Computed values

DFT-r2SCAN gives Ti7Nb3 (C2/m, No. 12) a DOS near E_F (about ±0.2 eV) of 1.484 states/eV per atom. DFT-PBEsol predicts that the (110) surface of Co2ZnSi (P4/mmm) (15.2 Å film) has a DOS near E_F (about ±0.2 eV) of 0.682 states/eV per atom.